compound  symmetry  system  theory  κ$_L$ ∥ a (within one 100 nm grain) [W/(m·K)]  phonon thermal conductivity in the b direction inside one 100 nm grain [W/(m·K)]  intragrain lattice thermal conductivity along c for a grain size of 100 nm [W/(m·K)]
InV(PO$_4$)$_2$  C2/m  600 K  r2SCAN+U  3.2  5.4  3.3
BiNiIrO$_6$  P4$_2$nm  300 K  r2SCAN+U  6.7  6.7  6.0
Na$_2$SnF$_6$  P4$_2$/mnm  300 K  r2SCAN  1.9  1.9  1.4
Ba2La4CuPtO10  Cmmm  at 300 K  r2SCAN  2.1  2.0  2.4
Sc$_2$O$_3$  R-3c  600 K  r2SCAN  5.6  5.6  5.2
Sr$_2$V$_2$O$_7$  P-1  600 K  r2SCAN  1.3  1.1  0.98
Ba2HfZrN4  P4mm  at 600 K  r2SCAN  2.7  2.7  1.6
Rb$_2$FeF$_5$  Pnma  300 K  r2SCAN+U  0.68  1.1  0.57